Within r2SCAN, a (001) slab of barium iridium germanide BaIr4Ge6 [I-42m, no. 121] (film 13.4 angstroms in thickness) is found to have a γ_surf of 1.03 J m⁻².